gaseous Co(CO)2(NO)(py), name: dicarbonyl(nitrosyl)(pyridine)cobalt | G0W0@ωB97X-D3(BJ)//ωB97X-D3(BJ) (remark: not checked against measurements; spin-contaminated) | binding energy of the occupied level numbered 19 from the HOMO, degenerate sets counted once: 14.9 eV | binding energy of the occupied level numbered 20 from the HOMO, degenerate sets counted once: 15.3 eV | binding energy of the occupied level numbered 21 from the HOMO, degenerate sets counted once: 15.5 eV | binding energy of the occupied level numbered 22 from the HOMO, degenerate sets counted once: 15.6 eV | binding energy of the occupied level numbered 23 from the HOMO, degenerate sets counted once: 15.7 eV | binding energy of the occupied level numbered 24 from the HOMO, degenerate sets counted once: 15.9 eV
gaseous TaF4(OtBu), name: (tert-butoxo)tetrafluorotantalum | G0W0@ωB97X-D3(BJ)//ωB97X-D3(BJ) (remark: not checked against measurements) | binding energy of the occupied level numbered 19 from the HOMO, degenerate sets counted once: 23.3 eV | binding energy of the occupied level numbered 20 from the HOMO, degenerate sets counted once: 25.9 eV | binding energy of the occupied level numbered 21 from the HOMO, degenerate sets counted once: 31.7 eV | binding energy of the occupied level numbered 22 from the HOMO, degenerate sets counted once: 35.7 eV | binding energy of the occupied level numbered 23 from the HOMO, degenerate sets counted once: 36.4 eV
gaseous NiH(iPr-amd), name: (N,N'-diisopropylacetamidinato)hydridonickel | G0W0@ωB97X-D3(BJ)//ωB97X-D3(BJ) (remark: not checked against measurements) | binding energy of the occupied level numbered 19 from the HOMO, degenerate sets counted once: 12.4 eV | binding energy of the occupied level numbered 20 from the HOMO, degenerate sets counted once: 12.5 eV | binding energy of the occupied level numbered 21 from the HOMO, degenerate sets counted once: 12.5 eV | binding energy of the occupied level numbered 22 from the HOMO, degenerate sets counted once: 12.5 eV | binding energy of the occupied level numbered 23 from the HOMO, degenerate sets counted once: 12.7 eV | binding energy of the occupied level numbered 24 from the HOMO, degenerate sets counted once: 12.7 eV
gaseous Hf(NHtBu)(OMe)3, name: (tert-butylamido)trimethoxohafnium | G0W0@ωB97X-D3(BJ)//ωB97X-D3(BJ) (remark: not checked against measurements) | binding energy of the occupied level numbered 19 from the HOMO, degenerate sets counted once: 21.7 eV | binding energy of the occupied level numbered 20 from the HOMO, degenerate sets counted once: 22.2 eV | binding energy of the occupied level numbered 21 from the HOMO, degenerate sets counted once: 23.5 eV | binding energy of the occupied level numbered 22 from the HOMO, degenerate sets counted once: 26.7 eV | binding energy of the occupied level numbered 23 from the HOMO, degenerate sets counted once: 29.9 eV